{"compound": "BaCa2Sr3", "space_group": "Cmcm, #63", "method": "r2SCAN", "Ca atomic magnetic moment μ(Ca) [Bohr magnetons]": 0.08}